PW91 predicts that fcc iridium has a Poisson's ratio (Hill average) of 0.248, a longitudinal speed of sound in a polycrystal of 5.291 km/s, a transverse speed of sound in a polycrystal of 3.064 km/s and an elastic Debye temperature of 414.5 K. Measurements on Ir (Fm-3m) find a Poisson's ratio of 0.26, a longitudinal speed of sound of 5.38 km/s (298 K), a transverse speed of sound of 3050 m/s (fcc) and a Debye temperature of 420 K (cubic).